DFT results

[harmonic transition-state theory on optB88-vdW//rev-vdW-DF2] reaction Ru(PhEt)(chd)* → Ru(PhEt)* + chd* on Ru(0001), PhEt: ethylbenzene, chd: 1,3-cyclohexadiene (remark: the same calculation in rev-vdW-DF2 missed its lab check on barriers; the path may rise further; only an estimate, as no saddle converged): base-10 logarithm of the forward reaction rate constant in s⁻¹ at 200 °C = -3.5, base-10 logarithm of the forward reaction rate constant in s⁻¹ at 300 °C = -0.5, base-10 logarithm of the forward reaction rate constant in s⁻¹ at 400 °C = 1.5, lg(k_rev/s⁻¹) at 300 °C, site-normalised, unit coverages = -20.7, log10 γ at 300 °C, γ = reaction probability per gas-surface collision = -2.3
[harmonic transition-state theory on rev-vdW-DF2] elementary step O2* → 2 O* on TiN(100) with mixed N/Ti termination (remark: this method missed its lab check on barriers; no saddle was found on the path): base-10 logarithm of the forward reaction rate constant in s⁻¹ at 200 °C = 13.0, base-10 logarithm of the forward reaction rate constant in s⁻¹ at 300 °C = 13.1, base-10 logarithm of the forward reaction rate constant in s⁻¹ at 400 °C = 13.1, lg(k_rev/s⁻¹) at 300 °C, site-normalised, unit coverages = -14.3, log10 γ at 300 °C, γ = reaction probability per gas-surface collision = 0.0
[harmonic transition-state theory on r²SCAN+rVV10//rev-vdW-DF2] reaction Ni(tmeda)* → Ni(CH3N(CH2)CH2CH2N(CH3)CH3)* + H* on Al/Ni-terminated NiAl(110), tmeda: tetramethylethylenediamine (remark: the same calculation in rev-vdW-DF2 missed its lab check on barriers; the barrier may be too low, as DFT didn't follow the whole path): base-10 logarithm of the forward reaction rate constant in s⁻¹ at 200 °C = 4.6, base-10 logarithm of the forward reaction rate constant in s⁻¹ at 300 °C = 6.1, base-10 logarithm of the forward reaction rate constant in s⁻¹ at 400 °C = 7.1, lg(k_rev/s⁻¹) at 300 °C, site-normalised, unit coverages = 8.7
[harmonic transition-state theory on RPBE//rev-vdW-DF2] reaction MoH2Cp2* + H* → MoH2(Cp)* + CpH* on Mo(110) precovered with 4.6 H per nm², lateral cell area: 1.75 nm² (remark: the barrier may be too low, as DFT didn't follow the whole path; DFT didn't follow the whole path; may be too fast, as any rise to the separated fragments isn't counted): log10 of the forward rate coefficient in s⁻¹ per surface site at 200 °C, for unit coverages of the reactants = 0.3, log10 of the forward rate coefficient in s⁻¹ per surface site at 300 °C, for unit coverages of the reactants = 2.6, log10 of the forward rate coefficient in s⁻¹ per surface site at 400 °C, for unit coverages of the reactants = 4.1
[harmonic transition-state theory on r²SCAN+rVV10//rev-vdW-DF2] Ti(CH3NCH2)(a) → Ti(a) + CH3NCH2(a) on the Ti5Si3(0001) surface terminated by both Si and Ti (remark: the same calculation in rev-vdW-DF2 missed its lab check on barriers; run without spin, with rev-vdW-DF2's change with spin added): base-10 logarithm of the forward reaction rate constant in s⁻¹ at 200 °C = 5.5, base-10 logarithm of the forward reaction rate constant in s⁻¹ at 300 °C = 6.7, base-10 logarithm of the forward reaction rate constant in s⁻¹ at 400 °C = 7.7
[harmonic transition-state theory on optB88-vdW//rev-vdW-DF2] ZnF* → Zn* + F* on Ir(111) (remark: the same calculation in rev-vdW-DF2 missed its lab check on barriers): base-10 logarithm of the forward reaction rate constant in s⁻¹ at 200 °C = 3.1, base-10 logarithm of the forward reaction rate constant in s⁻¹ at 300 °C = 4.6, base-10 logarithm of the forward reaction rate constant in s⁻¹ at 400 °C = 5.6, lg(k_rev/s⁻¹) at 300 °C, site-normalised, unit coverages = 11.9
[harmonic transition-state theory on RPBE//rev-vdW-DF2] reaction Ni(CH2CHCH2)(Cp)* → Ni(Cp)* + CH2CHCH2* on Ni/Si-terminated NiSi(111) precovered with 2.6 Si per nm², lateral cell area: 1.16 nm² (remark: may be too fast, as any rise to the separated fragments isn't counted): base-10 logarithm of the forward reaction rate constant in s⁻¹ at 200 °C = 9.2, base-10 logarithm of the forward reaction rate constant in s⁻¹ at 300 °C = 9.9, base-10 logarithm of the forward reaction rate constant in s⁻¹ at 400 °C = 10.5, log10 γ at 300 °C, γ = reaction probability per gas-surface collision = -5.1
[harmonic transition-state theory on optB88-vdW//rev-vdW-DF2] the reaction CCHCH2CCCH2CHC* + O* → CCHCH2CCCHCHC* + OH* on Rh(211) (remark: the same calculation in rev-vdW-DF2 missed its lab check on barriers): log10 of the forward rate coefficient in s⁻¹ per surface site at 200 °C, for unit coverages of the reactants = 4.0, log10 of the forward rate coefficient in s⁻¹ per surface site at 300 °C, for unit coverages of the reactants = 5.6, log10 of the forward rate coefficient in s⁻¹ per surface site at 400 °C, for unit coverages of the reactants = 6.7, lg(k_rev/s⁻¹) at 300 °C, site-normalised, unit coverages = 0.1
[harmonic transition-state theory on RPBE//rev-vdW-DF2] the reaction NH3* + Br* → NH2* + HBr* on Si-terminated NbSi2(10-12): log10 of the forward rate coefficient in s⁻¹ per surface site at 200 °C, for unit coverages of the reactants = -0.4, log10 of the forward rate coefficient in s⁻¹ per surface site at 300 °C, for unit coverages of the reactants = 1.9, log10 of the forward rate coefficient in s⁻¹ per surface site at 400 °C, for unit coverages of the reactants = 3.5, lg(k_rev/s⁻¹) at 300 °C, site-normalised, unit coverages = 7.6
[harmonic transition-state theory on RPBE//rev-vdW-DF2] Mo(OH)* → Mo* + OH* step on silicon-terminated Mo5Si3(110) (remark: an earlier saddle may be higher): base-10 logarithm of the forward reaction rate constant in s⁻¹ at 200 °C = -0.4, base-10 logarithm of the forward reaction rate constant in s⁻¹ at 300 °C = 1.8, base-10 logarithm of the forward reaction rate constant in s⁻¹ at 400 °C = 3.3, lg(k_rev/s⁻¹) at 300 °C, site-normalised, unit coverages = 10.5
[harmonic transition-state theory on r²SCAN+rVV10//rev-vdW-DF2] CH3N(CH2)NH2(a) → CH3N(CH)NH2(a) + H(a) on the Ni(111) facet (remark: the same calculation in rev-vdW-DF2 missed its lab check on barriers): base-10 logarithm of the forward reaction rate constant in s⁻¹ at 200 °C = 7.6, base-10 logarithm of the forward reaction rate constant in s⁻¹ at 300 °C = 8.6, base-10 logarithm of the forward reaction rate constant in s⁻¹ at 400 °C = 9.3, lg(k_rev/s⁻¹) at 300 °C, site-normalised, unit coverages = 7.4
[harmonic transition-state theory on optB88-vdW//rev-vdW-DF2] COOH* dissociation to CO* and OH* on the silicon-terminated (021) surface of C49-phase TiSi2 (a < c < b setting) (remark: the same calculation in rev-vdW-DF2 missed its lab check on barriers): base-10 logarithm of the forward reaction rate constant in s⁻¹ at 200 °C = 6.1, base-10 logarithm of the forward reaction rate constant in s⁻¹ at 300 °C = 7.5, base-10 logarithm of the forward reaction rate constant in s⁻¹ at 400 °C = 8.5, lg(k_rev/s⁻¹) at 300 °C, site-normalised, unit coverages = -0.8